We ran PBE+D3(BJ) on ZrSSe (space group P-6m2) (remark: doubtful) and found that its DOS near E_F (about ±0.2 eV) is 0.226 states/eV per atom. We ran r2SCAN on α-WC (-3% equibiaxial strain in (0001), other strain components zero) and found that its DOS near E_F (about ±0.2 eV) is 0.139 states/eV per atom. We ran WC on MoTi3Si3Ge (space group #25) (+2.4% equibiaxial strain in (100), other strain components zero) and found that its DOS near E_F (about ±0.2 eV) is 0.633 states/eV per atom. When Au2Li (space group #164) is calculated with PBEsol, the DOS near E_F (about ±0.2 eV) is 0.253 states/eV per atom, the ⟨v_F⟩ is 11.93 10⁵ m/s, the Hill-averaged shear modulus G_H is 28.61 GPa, the Young's modulus (Voigt–Reuss–Hill average) is 78.93 GPa, the C11 is 192.8 GPa and the C12 is 128.6 GPa.